Task: estimate the harmonic transition-state theory on r²SCAN+rVV10//rev-vdW-DF2 result for the bond-breaking step CH3CH(CH3)OH* → CH3CH(CH3)O* + H* on fluorine-precovered iridium (111), 11.6 F nm⁻² (periodic surface cell of 1.03 square nanometres) (remark: the same calculation in rev-vdW-DF2 missed its lab check on clean surfaces' barriers; may be too fast, as any rise to the separated fragments isn't counted).
Answer: log10 of the rate constant of the forward reaction in s⁻¹ at 200 °C -1.0, log10 of the rate constant of the forward reaction in s⁻¹ at 300 °C 1.5 and log10 of the rate constant of the forward reaction in s⁻¹ at 400 °C 3.2